## P-62m TaN(10-11) on P42/nmc HfO2(100)
r2SCAN+rVV10 results
remark: this method failed a lab check: work of separation
work of separation: 1.90 J/m²

## RuSi (100)/ScAlN<sub>2</sub> (010) [wurtzite (10-10)] interface, coincidence cell 3
r2SCAN+rVV10 results
work of separation: 2.18 J/m²
shortest distance across: 1.85 Å
interface dipole: 2.28 eV

## P63/mmc Zr(0001) on Pmn21 AgCu2PS4(010)
r2SCAN+rVV10 results
remark: this method failed a lab check: work of separation
work of separation: 3.11 J/m²

## LaSe (100)/W<sub>2</sub>C (101) interface
r2SCAN+rVV10 results
work of separation: 1.99 J/m²
shortest distance across: 2.51 Å
contact potential: -2.23 eV